First-principles data

WGe2 in I4/mmm was studied in r²SCAN, where its a-axis plasma energy equals 2.6 eV and its plasma frequency ω_p along c equals 3.3 eV.
Within PBEsol + SOC, ScRe2 in P63/mmc is found to have a Drude plasma energy of 3.7 eV, a v_F,rms of 0.36 ×10⁶ m/s, a sum of the spin-up and spin-down DOS at the Fermi energy of 0.70 per eV per atom, a λ_e-ph of 0.51, a transport e-ph coupling strength (λ_tr) of 0.49 and a phonon energy at which the cumulative transport electron-phonon coupling reaches half its total of 17 meV.